Calculated properties

monoclinic ZnC2N2S2 (space group C2/m, No. 12) | BEEF-vdW | electron effective mass 1.42 m_e
rhombohedral GaInB2N4 (space group R3m, No. 160) | MS0 | electron effective mass 0.33 m_e
monoclinic SnWS2Te2 (space group C2, No. 5) | HSE06 (remark: doubtful) | electron effective mass 0.75 m_e
tetragonal InYN2 (space group I-42d, No. 122) | LDA | electron effective mass 0.37 m_e
rhombohedral BiAgCuKCl6 (space group R3, No. 146) | vdW-DF-cx (remark: doubtful: it relaxed to a cell whose proportions differ from the given one's by over 8%) | electron effective mass 0.89 m_e
cubic Sc2GeSe4 (space group Fd-3m, No. 227) | TM | electron effective mass 0.62 m_e
trigonal Ti2ZrHfS8 (space group P3m1, No. 156) | rev-vdW-DF2 (remark: doubtful: the gap is so narrow that the bands may be inverted) | electron effective mass 0.82 m_e
Y2Tl2SSe3 (space group P3m1) | rMGGAC | electron effective mass 0.48 m_e